Simulation summary

- fluorinated m-HfO2(-111) at a coverage of 18.3 F atoms nm⁻², surface F atom (bonded to 2 Hf; 0.3 Å below the adsorbate-free surface's top heavy atom; one of 2 alike) beside intact adsorbed SiMe3(OMe), areal coverage of 0.76 per square nanometer: HSE06 ΔSCF on r2SCAN+rVV10 geometries (remark: its lab check passed, but had no case like this; the surface is metastable, as it has a lower form; a bond of the surface opens) F 1s BE (vs. E_vac of the adsorbate-free surface, one-point calibration to experiment) 692.41 eV